First-principles data

formula & space group & functional & remark & result \\
\hline
Hf$_3$Se$_2$S$_7$ & P-1 & a calculation of effective masses (r2SCAN on HSE06+D3's structure, without spin-orbit coupling) & or more & electron mass in the heaviest direction 50 mₑ \\
LiGe$_2$Cl$_3$ & P-3m1 & r2SCAN+D4 & or more & electron mass in the heaviest direction 50 mₑ; hole mass in the heaviest direction 50 mₑ \\
Sr$_2$Mn$_2$OSe$_2$F$_2$ & I4/mmm & r2SCAN & or more & electron mass in the heaviest direction 50 mₑ; hole mass in the heaviest direction 50 mₑ \\
Zr2N2ICl & R-3m & r2SCAN+rVV10 & or more & electron mass in the heaviest direction 50 mₑ; hole mass in the heaviest direction 50 mₑ \\
TlBa2Ta3O10 & P4/mmm & r2SCAN & or more & electron mass in the heaviest direction 50 mₑ \\
GaBO$_2$Te & C2 & r2SCAN & or more & electron mass in the heaviest direction 50 mₑ \\
HfNCl & R-3m & r2SCAN+D4 & or more & electron mass in the heaviest direction 50 mₑ \\
CsGeIBr$_2$ & Amm2 & r2SCAN+rVV10 & - & electron mass in the heaviest direction 1.25 mₑ; electrons' distance to the next band at their edge 0.39 eV; electrons' least distance to the next band, among the states near their edge 0.31 eV \\